Task: estimate the transition-state theory on optB88-vdW//r2SCAN+rVV10 result for 1,2-ethanedithiol adsorbed on a-HfO$_{2}$ slab with 6.7 surface OH per nm² (1.19 nm² supercell) (remark: not checked against measurements; one patch of a glass that a learned potential made).
Answer: Arrhenius activation energy of molecular desorption (250 °C) 1.16 eV, log10 of the rate constant of molecular desorption in s⁻¹ (150 °C) 3.5, log10 of the rate constant of molecular desorption in s⁻¹ (250 °C) 6.1, log10 of the rate constant of molecular desorption in s⁻¹ (350 °C) 7.9 and log10 of the rate constant of molecular desorption in s⁻¹ (450 °C) 9.2

Task: estimate the transition-state theory on optB88-vdW//r2SCAN+rVV10 result for isopropoxodimethylaluminium adsorbed on a full inhibitor layer of (dimethylamino)trimethylsilane (bound by SiMe3(NMe2) + H* → SiC3H9* + C2H7N; 2.8 per nm²), less one molecule per cell, on a-SiO$_{2}$ slab with 4.1 surface OH per nm² (1.45 nm² supercell) (remark: not checked against measurements; one patch of a glass that a learned potential made; the slab has a lower form; with estimated vibrations).
Answer: Arrhenius activation energy of molecular desorption (250 °C) 1.16 eV, log10 of the rate constant of molecular desorption in s⁻¹ (150 °C) 6.1, log10 of the rate constant of molecular desorption in s⁻¹ (250 °C) 8.8 and log10 of the rate constant of molecular desorption in s⁻¹ (350 °C) 10.6

Task: estimate the transition-state theory on r2SCAN+rVV10 result for dichlorobis(cyclopentadienyl)hafnium adsorbed on a full inhibitor layer of acetylacetone (enol) (bound by Hacac → C5H7O2* + ½ H2; 2.5 per nm²) on clean Ru(0001) (1.57 nm² supercell) (remark: not checked against measurements; with estimated vibrations).
Answer: Arrhenius activation energy of molecular desorption (250 °C) 0.85 eV, log10 of the prefactor of molecular desorption in s⁻¹ (250 °C) 17.6, log10 of the rate constant of molecular desorption in s⁻¹ (150 °C) 7.5, log10 of the rate constant of molecular desorption in s⁻¹ (250 °C) 9.5 and log10 of the rate constant of molecular desorption in s⁻¹ (350 °C) 10.8

Task: estimate the transition-state theory on rev-vdW-DF2//r2SCAN+rVV10 result for HfCl4 adsorbed on amorphous Si3N4 with 4.3 NH2 and 4.3 NH per nm² (1.16 nm² cell) (remark: not checked against measurements; one patch of a glass that a learned potential made; the slab has a lower form).
Answer: Arrhenius activation energy of molecular desorption (250 °C) 1.73 eV, log10 of the rate constant of molecular desorption in s⁻¹ (150 °C) -2.8, log10 of the rate constant of molecular desorption in s⁻¹ (250 °C) 1.1, log10 of the rate constant of molecular desorption in s⁻¹ (350 °C) 3.8 and log10 of the rate constant of molecular desorption in s⁻¹ (450 °C) 5.7

Task: estimate the transition-state theory on HSE06-D3(BJ)//r2SCAN+rVV10 result for H2 adsorbed on a-Al$_{2}$O$_{3}$ substrate with 7.2 OH per nm² after the Ru(DMBD)(CO)$_{3}$ precursor has reacted to give surface-bound Ru(DMBD)(CO)$_{2}$ and free CO (1.11 nm² supercell) (remark: not checked against measurements; one patch of a glass that a learned potential made; the slab has a lower form).
Answer: Arrhenius activation energy of molecular desorption (250 °C) 0.04 eV, log10 of the rate constant of molecular desorption in s⁻¹ (150 °C) 12.1, log10 of the rate constant of molecular desorption in s⁻¹ (250 °C) 12.2, log10 of the rate constant of molecular desorption in s⁻¹ (350 °C) 12.2 and log10 of the rate constant of molecular desorption in s⁻¹ (450 °C) 12.2

Task: estimate the transition-state theory on rev-vdW-DF2//r2SCAN+rVV10 result for bis(ethylbenzene)molybdenum adsorbed on a full inhibitor layer of trimethoxy(propyl)silane (bound by Si(nPr)(OMe)3 → SiC5H13O2* + CH2O* + ½ H2; 2.0 per nm²), less one molecule per cell, on clean Mo(110) (1.54 nm² supercell) (remark: not checked against measurements; with estimated vibrations).
Answer: Arrhenius activation energy of molecular desorption (250 °C) 1.31 eV, log10 of the rate constant of molecular desorption in s⁻¹ (150 °C) 3.4, log10 of the rate constant of molecular desorption in s⁻¹ (250 °C) 6.4 and log10 of the rate constant of molecular desorption in s⁻¹ (350 °C) 8.4

Task: estimate the transition-state theory on rev-vdW-DF2//r2SCAN+rVV10 result for MoCl5 adsorbed on a full inhibitor layer of butanoic acid (bound by nPrCOOH → C4H7O* + O* + ½ H2; 4.0 per nm²) on clean W(110) (1.48 nm² supercell) (remark: not checked against measurements; with estimated vibrations).
Answer: Arrhenius activation energy of molecular desorption (400 °C) 1.04 eV, log10 of the rate constant of molecular desorption in s⁻¹ (250 °C) 8.7, log10 of the rate constant of molecular desorption in s⁻¹ (400 °C) 10.9 and log10 of the rate constant of molecular desorption in s⁻¹ (550 °C) 12.3

Task: estimate the transition-state theory on rev-vdW-DF2//r2SCAN+rVV10 result for dicarbonyl(methylcyclopentadienyl)(nitrosyl)molybdenum adsorbed on a full inhibitor layer of bis(dimethylamino)dimethylsilane (bound by SiMe2(NMe2)2 → SiC4H12N* + C2H6N*; 1.1 per nm²) on bare TiN(100) slab (1.78 nm² supercell) (remark: not checked against measurements; it binds more strongly between the inhibitors; with estimated vibrations).
Answer: Arrhenius activation energy of molecular desorption (250 °C) 0.94 eV, log10 of the rate constant of molecular desorption in s⁻¹ (150 °C) 9.0, log10 of the rate constant of molecular desorption in s⁻¹ (250 °C) 11.2 and log10 of the rate constant of molecular desorption in s⁻¹ (350 °C) 12.6